Simulation summary

optB88-vdW gives trigonal ordered PtS0.2Se1.2Te0.6 (#156) (remark: doubtful: it includes the strain energy of another functional's geometry) a formation energy of -0.30 eV per atom.
PET-OMat-S (machine-learned potential) predicts that trigonal HgCd2STe2 (#156) has a formation energy of -0.38 eV per atom.
optB88-vdW predicts that rhombohedral NbMoS4 (#160) has a formation energy of -1.31 eV per atom.
revPBE predicts that LiSr3NbO6 (R-3c) has a formation energy of -2.64 eV per atom.